First-principles data

crystal & symmetry & system & theory & remark & result \\
\hline
zincblende gallium arsenide & - & (Mg(Ga) + Hᵢ) complex, net spin 1 μB at charge -1 and 0 μB at charge -2, in a metastable form at charge -1 & HISS & one charge is never the lowest (negative U); the pair isn't bound at some charges; from an extrapolated curve; such barriers missed their lab check, and real ones can be far lower & classical barrier for electron capture at charge state -1 (configuration-coordinate diagram) 0.47 eV; electron capture barrier from Marcus theory (initial charge state -1) 0.86 eV; hole capture barrier Eb (classical, CCD, initial charge state q = -2) 0.14 eV; activation barrier for capture of a hole at charge -2, Marcus model 0.03 eV \\
boron nitride & F4̄3m & Ni(B) defect, net spin 2 μB at charge -1 and 1 μB at charge -2 & DD-r²SCAN & such barriers missed their lab check, and real ones can be far lower & classical barrier for electron capture at charge state -1 (configuration-coordinate diagram) 0.13 eV; electron capture barrier from Marcus theory (initial charge state -1) 0.11 eV \\
beta-gallium oxide & - & (N(O) + V(O)) complex, on the O site with 3 Ga neighbours at a mean 1.91 Å and the O site with 4 Ga neighbours at a mean 2.01 Å, net spin 1 μB at charge 0 and 0 μB at charge -1, in a metastable form at charge -1 & HISS & one charge is never the lowest (negative U); the host also self-traps holes; from an extrapolated curve; such barriers missed their lab check, and real ones can be far lower & hole capture barrier Eb (classical, CCD, initial charge state q = -1) 1.68 eV \\
α-quartz silica & P3₂21 & (Al(Si) + V(O)) complex, net spin 0 μB at charge +1 and 1 μB at charge 0, in a metastable form at charge 0 & r2SCAN meta-GGA & one charge is never the lowest (negative U); one vibration describes it poorly; from an extrapolated curve; such barriers missed their lab check, and real ones can be far lower & classical barrier for electron capture at charge state +1 (configuration-coordinate diagram) 0.00 eV; electron capture barrier from Marcus theory (initial charge state +1) 0.00 eV; activation barrier for capture of a hole at charge 0, Marcus model 1.23 eV \\
hexagonal La2O3 & P-3m1 & N on O's site, net spin 2 μB at charge +3 and 1 μB at charge +2 & DD-r²SCAN & one charge is never the lowest (negative U); the host also self-traps holes; such barriers missed their lab check, and real ones can be far lower & hole capture barrier Eb (classical, CCD, initial charge state q = +2) 0.09 eV; activation barrier for capture of a hole at charge +2, Marcus model 0.08 eV \\
4H-SiC & P63mc & Mg on Si's site next to interstitial C, on the quasi-cubic site of Si, net spin 1 μB at charge +1 and 0 μB at charge 0, in a metastable form at charge +1 & HISS & from an extrapolated curve; such barriers missed their lab check, and real ones can be far lower & hole capture barrier Eb (classical, CCD, initial charge state q = 0) 0.00 eV \\
wurtzite GaN & P63mc & Be on Ga's site next to Ca on Ga's site, net spin 1 μB at charge +1 and 0 μB at charge 0 & r2SCAN meta-GGA & one charge would lose its carrier to a band; such barriers missed their lab check, and real ones can be far lower & classical barrier for electron capture at charge state +1 (configuration-coordinate diagram) 0.65 eV \\
wurtzite zinc oxide & P6₃mc & substitutional Tc on the Zn site, spin magnetic moments of 3 and 4 μB in charge states +2 and +1, respectively, metastable in charge state +2 & HISS & the carrier changes its orbital on the way; from an extrapolated curve; such barriers missed their lab check, and real ones can be far lower & hole capture barrier Eb (classical, CCD, initial charge state q = +1) 0.13 eV \\
sapphire (alumina) & - & Te(O) defect, net spin 0 μB at charge 0 and 1 μB at charge -1 & HISS & one charge is never the lowest (negative U); one vibration describes it poorly; from an extrapolated curve; such barriers missed their lab check, and real ones can be far lower & classical barrier for electron capture at charge state 0 (configuration-coordinate diagram) 0.60 eV; electron capture barrier from Marcus theory (initial charge state 0) 0.48 eV; activation barrier for capture of a hole at charge -1, Marcus model 2.47 eV \\
wurtzite aluminum nitride & - & Tc(Al) defect, net spin 4 μB at charge 0 and 5 μB at charge -1, in a metastable form at charge 0 & HISS & such barriers missed their lab check, and real ones can be far lower & classical barrier for electron capture at charge state 0 (configuration-coordinate diagram) 0.77 eV; electron capture barrier from Marcus theory (initial charge state 0) 0.79 eV; activation barrier for capture of a hole at charge -1, Marcus model 2.11 eV \\
zincblende cadmium telluride & - & Au(Cd) defect, net spin 1 μB at charge 0 and 0 μB at charge -1 & DD-r²SCAN & such barriers missed their lab check, and real ones can be far lower & classical barrier for electron capture at charge state 0 (configuration-coordinate diagram) 1.78 eV; electron capture barrier from Marcus theory (initial charge state 0) 2.45 eV; activation barrier for capture of a hole at charge -1, Marcus model 0.19 eV \\
diamond-cubic germanium & Fd3̄m & (Ga(Ge) + S(Ge)) complex, net spin 0 μB at charge +1 and 1 μB at charge 0 & DD-r²SCAN & depends on the cell's size; from an extrapolated curve; such barriers missed their lab check, and real ones can be far lower & classical barrier for electron capture at charge state +1 (configuration-coordinate diagram) 0.43 eV \\
rutile (titanium dioxide) & - & Ta(Ti) defect, net spin 0 μB at charge +1 and 1 μB at charge 0 & DD-r²SCAN & depends on the cell's size; such barriers missed their lab check, and real ones can be far lower & classical barrier for electron capture at charge state +1 (configuration-coordinate diagram) 0.01 eV; electron capture barrier from Marcus theory (initial charge state +1) 0.03 eV \\
monoclinic HfO2 & P21/c & Ca on Hf's site next to a vacancy of O, on the O site with 3 Hf neighbours at a mean 2.08 Å, net spin 0 μB at charge +2 and 1 μB at charge +1, in a metastable form at charge +1 & HSE06 hybrid DFT & one charge is never the lowest (negative U); from an extrapolated curve; such barriers missed their lab check, and real ones can be far lower & classical barrier for electron capture at charge state +2 (configuration-coordinate diagram) 0.12 eV \\
argutite (germanium dioxide) & - & Au(Ge) defect, net spin 0 μB at charge +1 and 1 μB at charge 0, in a metastable form at charge 0 & HISS & the carrier changes its orbital on the way; from an extrapolated curve; such barriers missed their lab check, and real ones can be far lower & classical barrier for electron capture at charge state +1 (configuration-coordinate diagram) 0.34 eV \\
cubic diamond (carbon) & - & (Sn(C) + V(C)) complex, net spin 1 μB at charge +1 and 2 μB at charge 0 & HISS & from an extrapolated curve; such barriers missed their lab check, and real ones can be far lower & hole capture barrier Eb (classical, CCD, initial charge state q = 0) 2.11 eV \\